| crystal | symmetry | functional | result |
|---|---|---|---|
| Mg$_3$Au$_4$Ga$_4$ | Immm, no. 71 | r²SCAN | 5d-projected electron count per Au site in the occupied bands 9.6; mean energy of the filled gold 5d states measured from the Fermi level -5.46 eV; 4s-projected electron count per Ga site in the occupied bands 1.4; mean energy of the filled gallium 4s states measured from the Fermi level -6.44 eV; 4p-projected electron count per Ga site in the occupied bands 2.5; mean energy of the filled gallium 4p states measured from the Fermi level -3.80 eV |
| RbK2Br3 | Immm | r2SCAN+rVV10 | 4p-projected electron count per Rb site in the occupied bands 6.0; occupied Rb 4p band center relative to the valence band maximum -8.65 eV; 3p-projected electron count per K site in the occupied bands 6.0; occupied K 3p band center relative to the valence band maximum -11.48 eV; 4p-projected electron count per Br site in the occupied bands 5.8; occupied Br 4p band center relative to the valence band maximum -0.46 eV |
| CePd2In4 | Pnma, orthorhombic | r²SCAN | 5d-projected electron count per Ce site in the occupied bands 2.3; mean energy of the filled cerium 5d states measured from the Fermi level -2.32 eV; 4f-projected electron count per Ce site in the occupied bands 1.2; mean energy of the filled cerium 4f states measured from the Fermi level -0.43 eV; 4d-projected electron count per Pd site in the occupied bands 9.3; mean energy of the filled palladium 4d states measured from the Fermi level -3.24 eV |
| ReHCl$_6$ | P$\bar{1}$, no. 2 | r2SCAN+rVV10 | 5d-projected electron count per Re site in the occupied bands 4.8; occupied Re 5d band center relative to the valence band maximum -3.73 eV; 1s-projected electron count per H site in the occupied bands 0.5; occupied H 1s band center relative to the valence band maximum -6.79 eV; 3p-projected electron count per Cl site in the occupied bands 5.3; occupied Cl 3p band center relative to the valence band maximum -2.91 eV |